Computed values

## zinc blende lithium bromide
r2SCAN, for one domain at 0 K results
magnitude of the longitudinal piezoelectric coefficient d33 along c: 0.0 pC/N